formula, space group, functional, result
tetragonal Ni8Sn, I4/mmm, DFT (r2SCAN), mean Bader charge (Ni) -0.07 e; mean Bader charge (Sn) 0.58 e
orthorhombic CsLuNiO3, Cmcm, r²SCAN+U, mean Bader charge (Cs) 0.84 e; mean Bader charge (Lu) 2.16 e; mean Bader charge (Ni) 1.12 e; mean Bader charge (O) -1.37 e
orthorhombic BaAgO2, Cmcm, DFT (r2SCAN), mean Bader charge (Ag) 0.81 e; mean Bader charge (Ba) 1.54 e; mean Bader charge (O) -1.17 e
orthorhombic LiAgHgBr4, Imma, r²SCAN+rVV10, mean Bader charge (Li) 0.91 e; mean Bader charge (Ag) 0.54 e; mean Bader charge (Hg) 0.72 e; mean Bader charge (Br) -0.54 e
Ni2Ti3V(PO4)6, P1, r²SCAN+U, mean Bader charge (Ni) 1.46 e; mean Bader charge (Ti) 2.38 e; mean Bader charge (V) 2.08 e; mean Bader charge (P) 3.91 e; mean Bader charge (O) -1.48 e
LaRuIn2, Cmcm, DFT (r2SCAN), mean Bader charge (La) 1.25 e; mean Bader charge (Ru) -1.07 e; mean Bader charge (In) -0.09 e
tetragonal ZrSiS (zirconium silicon sulfide), P4/nmm, DFT (r2SCAN), mean Bader charge (Zr) 1.80 e; mean Bader charge (Si) -0.60 e; mean Bader charge (S) -1.20 e
triclinic C11H8FNO, P-1, r²SCAN+rVV10, mean Bader charge (C) 0.20 e; mean Bader charge (H) 0.13 e; mean Bader charge (O) -1.21 e; mean Bader charge (N) -1.34 e; mean Bader charge (F) -0.70 e
MoMn2P, Cmcm, DFT (r2SCAN), mean Bader charge (Mo) 0.45 e; mean Bader charge (Mn) 0.41 e; mean Bader charge (P) -1.26 e
Ac2InCrS6, P21/c, DFT (r2SCAN), mean Bader charge (In) 1.44 e; mean Bader charge (Cr) 1.43 e; mean Bader charge (Ac) 2.12 e; mean Bader charge (S) -1.19 e
rhombohedral Ba6Sc2W3O18, R-3m, DFT (r2SCAN), mean Bader charge (Ba) 1.61 e; mean Bader charge (Sc) 2.09 e; mean Bader charge (W) 3.09 e; mean Bader charge (O) -1.28 e
monoclinic Ba12GaSi3S20, Pm, r²SCAN+rVV10, mean Bader charge (Ba) 1.50 e; mean Bader charge (Ga) 1.26 e; mean Bader charge (Si) 2.72 e; mean Bader charge (S) -1.37 e